First-principles data

- monoclinic ZrO2 [P21/c], F on O's site next to La on Zr's site, charge +1, spin 1/2, on the O site with 3 Zr at a mean 2.09 Å, about C1 symmetry, nucleus: Zr with 7 O at 2.03 to 2.47 Å, 2.06 Å from the atom with the most spin: HSE06 hybrid DFT (remark: a lower, rearranged state exists; the isotropic part lacks core polarization) axial ⁹¹Zr hyperfine coupling b (A∥ = a + 2b) 0.86 MHz
- reaction (Cp)* → CHCHCHCHCH* on Al-terminated NiAl(100): RPBE//rev-vdW-DF2 activation barrier from the adsorbed reactant 1.61 eV
- (101) face of low cristobalite (SiO2) bearing 4.9 F atoms per nm², etch step (*O)3SiF + H(g) → (*O)2SiHF + *O• (H• breaking the Si-O back bond, from the Si side), 1.63 nm² cell: rev-vdW-DF2//r2SCAN+rVV10 (remark: not checked against measurements) adsorption energy before reaction (negative if bound) -0.07 eV
- H_i near the o-Hf0.5Zr0.5O2(100)/a-Al2O3 interface, 3.6 Å into the amorphous Al2O3 from interface 1, bonded to 1 O at charge +1, bonded to 2 Al at charge -1, Fermi level at the VBM of orthorhombic Hf0.5Zr0.5O2, against H2 molecules: HISS (remark: one site in one model; includes a wider rearrangement of the stack; not checked against measurements) formation energy (charge +1) -3.73 eV
- HfO2 (polar orthorhombic, No. 29) doped with Sr and W on 6.25% and 6.25% of the cation sites respectively, stress-free, one quasi-random Hf28Sr2W2O64 cell: HSE06 hybrid DFT (remark: not checked against measurements) calculated band gap (counting any defect levels) 4.10 eV
- ferroelectric orthorhombic hafnium oxide, carbon-magnesium pair (CO–MgHf), charge +1, at a 3-fold site of O, C1 symmetry, local vibrational mode: the 2nd highest of 2, an asymmetric O-C-O stretch: r2SCAN meta-GGA (remark: its lab check passed, but had no case like this) harmonic wavenumber 883 cm-1, harmonic wavenumber (¹³C in place of ¹²C at the defect's C) 862 cm-1, harmonic wavenumber (¹⁸O in place of ¹⁶O at an O 1.42 Å from the defect's C) 872 cm-1
- ZB gallium arsenide, oxygen-selenium pair (OAs–SeAs), charge +1, spin 1/2, about Cs symmetry, nucleus: Ga with 2 As at 2.46 Å and 1 Se at 2.58 Å, with the most spin: DD-PBE0 on HSE06 geometries (remark: this charge is never the stable one; the isotropic part lacks core polarization) isotropic ⁶⁹Ga hyperfine coupling a 2177 MHz, axial ⁶⁹Ga hyperfine coupling b (A∥ = a + 2b) 67.5 MHz
- amorphous In-Ga-Zn oxide (In:Ga:Zn = 4:1:1), O atom (bonded to 2 In and 1 Ga; 3.16 Å from the defect) at an O vacancy holding one H (charge -1; as H on metal; the missing O was bonded to 3 In and 1 Zn; nearest metals In at 1.9 Å, Zn at 2.2 Å, In at 2.3 Å, In at 2.5 Å and Ga at 3.2 Å): LAK on r2SCAN geometries (remark: such values missed their lab check; a learned potential made the glass; it may ionize in a larger cell; metals trap two of the electrons, and in HSE06 such forms are almost never as stable as charge +1) quadrupole coupling C_Q of ¹⁷O 3.83 MHz